With r²SCAN, we obtain for RbAl(SeO4)2 (space group P-3m1) an electron mass (in the ab plane) of 0.41 m_e and an electron mass (along c) of 1.1 m_e.
Calculations on Y2CoAgC (space group P4/mmm) with r²SCAN yield a reflectance (450 nm) of 48 %, a reflectance (550 nm) of 43 %, a reflectance (633 nm) of 42 % and a reflectance (650 nm) of 41 %.
Calculations on Y8Sb3Te4S (space group R-3m) with r2SCAN+rVV10 yield a unscreened plasma energy of free electrons of 3.04 eV, a least unscreened plasma energy over polarisations of 2.87 eV, a lowest plasmon of 15.72 eV, a sunlight absorbed by an opaque piece of 59 %, a daylight through a 10 nm film of 54 % and a width of hyperbolic range of 0.00 eV.
Calculations on Ca4BiNTe (space group Cmcm) with r2SCAN shifted to the HSE06 gap with spin–orbit coupling yield a refractive index at long wavelengths of 2.75, an electronic permittivity of 7.58, a refractive index at 589 nm of 3.19, a birefringence at long wavelengths of 0.098, a birefringence at 589 nm of 0.074 and an onset of direct absorption at 1 per μm of 1.46 eV.